Simulation summary

Task: estimate the PET-MAD-S 1.6 (machine-learned potential) result for La4SnPbGe4 in P4/m.
Answer: heat of formation -0.87 eV per atom

Task: estimate the PET-OMat-S (machine-learned potential) result for HfVS2Te2 in P2/m (remark: doubtful: it includes the strain energy of another functional's geometry).
Answer: heat of formation -0.82 eV per atom

Q: What does hybrid DFT (HSE06) give for K2Cd2F2BrCl3 in Pm?
A: The heat of formation is -1.87 eV per atom.

Q: What does SevenNet-0 (machine-learned potential) give for Ti2W5C3N4 in P3m1?
A: The heat of formation is -0.43 eV per atom.

Q: What does OFR2 give for C15 Laves phase TaV2 (remark: doubtful: it includes the strain energy of another functional's geometry)?
A: The heat of formation is -0.11 eV per atom.

Task: estimate the DFT (LDA) result for Ta2NiRh3 in C2 (remark: doubtful: it includes the strain energy of another functional's geometry).
Answer: heat of formation -0.38 eV per atom

Task: estimate the hybrid DFT (HSE06) result for Ca2MnN3 in P-1 (remark: doubtful: it includes the strain energy of another functional's geometry).
Answer: heat of formation -0.55 eV per atom

Q: What does DFT (PBEsol) give for V3B2 in P4/mbm?
A: The heat of formation is -0.77 eV per atom.
Experimentally, V3B2 (P4/mbm) has a formation enthalpy of -303.76 kJ/mol (298 K).

Q: What does LAK give for Ni6AuAg3InSn in P3m1 (remark: doubtful: it includes the strain energy of another functional's geometry)?
A: The heat of formation is 0.18 eV per atom.

Task: estimate the PET-OMat-S (machine-learned potential) result for Mo3Si4C7 in R3m.
Answer: heat of formation 0.13 eV per atom

Q: What does hybrid DFT (HSE06) give for Be2Cu4SiGeSe8 in Imm2 (remark: doubtful: it includes the strain energy of another functional's geometry)?
A: The heat of formation is -0.46 eV per atom.

Q: What does r2SCAN+D4 give for ordered Ba0.5Sr0.5Te in R3m?
A: The heat of formation is -2.01 eV per atom.